Computed values

1. C4 Mo3 Ti1 [No. 12]: GGA-PBE near-Fermi-level density of states (DOS, window half-width ≈ 0.2 eV) 0.441 states/eV per atom
2. Al2NP [P-4m2], +2.4% biaxial strain in the (110) plane, other dimensions held: GGA-PBEsol (remark: doubtful) near-Fermi-level density of states (DOS, window half-width ≈ 0.2 eV) 0.097 states/eV per atom
3. Y2FeAlO6 [Fm-3m]: LAK near-Fermi-level density of states (DOS, window half-width ≈ 0.2 eV) 0.425 states/eV per atom, near-E$_F$ spin polarization -100 %, max. atomic spin moment m$_s$ 0.884 μ_B
4. Cu1 In1 Pd2 [No. 187]: PW91 near-Fermi-level density of states (DOS, window half-width ≈ 0.2 eV) 0.188 states/eV per atom, ⟨v$_F$⟩ 5.314 10⁵ m/s